Computed values

With DFT (PBEsol), we obtain for monoclinic Mg3Cd3S4Se2 [No. 8] a lattice constant a of 12.63 Å, a lattice constant b of 3.809 Å, a lattice constant c of 10.78 Å, a density of 4.926 g/cm³, a mean distance to the nearest neighbour of 2.643 Å and a β of the conventional cell of 115.2 °.
Calculations on trigonal ordered In0.5Ga0.5N [No. 156] (uniaxial [11-20] strain of -1%) with DFT (PBEsol) yield a lattice constant a of 3.355 Å, a lattice constant c of 5.511 Å, a density of 6.617 g/cm³, a mean distance to the nearest neighbour of 1.990 Å, a shortest distance from In to its first shell of neighbours of 2.100 Å and a longest distance from In to its first shell of neighbours of 2.169 Å.
Calculations on tetragonal ZrNbCN [No. 123] with r2SCAN meta-GGA yield a lattice constant a of 3.236 Å, a lattice constant c of 4.498 Å, a density of 7.408 g/cm³ and a mean distance to the nearest neighbour of 2.249 Å.
With DFT (PBEsol), we obtain for trigonal Hf3W3Al2C4 (hafnium tungsten aluminum carbide) [No. 156] a lattice constant a of 3.123 Å, a lattice constant c of 19.07 Å, a density of 12.26 g/cm³ and a mean distance to the nearest neighbour of 2.290 Å.